Calculated properties

Task: estimate the PBEsol on HSE06 geometries result for an O vacancy (charge 0; 2.6 Å into the amorphous Al2O3 from the interface; nearest its centre are Al at 1.5 Å, Al at 1.7 Å and O at 2.2 Å) in a stack of amorphous Al2O3 film on amorphous SiO2 (remark: atoms' shifts narrowly missed their lab check; one small model of the interface).
Answer: initial-state contribution to the defect-induced Al 2p binding-energy shift of an atom 1.5 Å from the defect's center -0.27 eV, initial-state contribution to the defect-induced Al 2p binding-energy shift of an atom 1.7 Å from the defect's center -0.13 eV, defect-induced initial-state O 1s binding-energy shift for one atom 2.2 Å from the defect center (lower-valued of 2 site types at that distance) 0.24 eV, defect-induced ΔE_B(O 1s) (initial state, one atom 2.2 Å from the defect center, higher of 2 distinct values there) 0.49 eV, initial-state contribution to the defect-induced Al 2p binding-energy shift of an atom 2.4 Å from the defect's center -0.08 eV and initial-state contribution to the defect-induced O 1s binding-energy shift of an atom 2.7 Å from the defect's center -0.30 eV